Within transition-state theory on HSE06-D3(BJ)//r2SCAN+rVV10 with a CCSD(T) cluster correction, the reaction O-H* + SiH2Me2 → O-SiHMe2* + H2 (first ligand exchange) on a-SiO2 slab with a surface OH concentration of 4.1 per nm² (1.45 nm² cell) (remark: r2SCAN+rVV10 missed its lab check on barriers; one patch of a glass that a learned potential made) is found to have a log10(r/s⁻¹) per free site from the gas at 1 Torr and 100 °C of -13.7, a log10(r/s⁻¹) per free site from the gas at 1 Torr and 200 °C of -10.5, a log10(r/s⁻¹) per free site from the gas at 1 Torr and 300 °C of -8.4, a log10(r/s⁻¹) per free site from the gas at 1 Torr and 400 °C of -6.9, a log10(k_f/s⁻¹) at 100 °C starting from the adsorbed pre-reaction complex of -11.3 and a log10(k_f/s⁻¹) at 200 °C starting from the adsorbed pre-reaction complex of -6.4.
The etch step (*Ge)2(*SiF)SiF + HF(g) → (*Ge)2SiF2 + *SiHF (HF breaking the Si-Si dimer bond; Ge in place of two of the site's Si neighbours) on mono-F-terminated Si(100)-(2×1) (one F bonded to each dimer atom) (1.18 nm² cell) was studied in transition-state theory on ωB97M-V//r2SCAN+rVV10 (remark: r2SCAN+rVV10 missed its lab check on barriers), where its log10(rate/s⁻¹) per free site, from the gas at 1 Torr and 25 °C equals -18.3, its log10(rate/s⁻¹) per free site, from the gas at 1 Torr and 250 °C equals -9.1, its log10(rate/s⁻¹) per free site, from the gas at 1 Torr and 600 °C equals -4.1, its log10 of the rate coefficient in s⁻¹ for crossing the activation barrier from the adsorbed state, 25 °C equals -13.4, its log10 of the rate coefficient in s⁻¹ for crossing the activation barrier from the adsorbed state, 250 °C equals -2.3 and its log10 of the rate coefficient in s⁻¹ for crossing the activation barrier from the adsorbed state, 600 °C equals 3.6.